MACE-MPA-0 (machine-learned potential) predicts that Bi$_{2}$ClO$_{4}$PSb$_{2}$ (space group #8) has a volume of 19.4 Å3/atom. PET-OMAD-S (machine-learned potential) gives AsGaInSb (space group #160) a volume of 28.6 Å3/atom. SevenNet-l3i5 (machine-learned potential) predicts that a neutral Ge-on-Si antisite (site 2 of 3) in Sn2Si3Ge5 (space group Cm) (30-atom cell, from the pure elements) has an energy of formation of -0.14 eV. PET-OMAD-S (machine-learned potential) predicts that intermetallic Ru$_{3}$Ga (space group #194) has a formation energy of 0.05 eV per atom.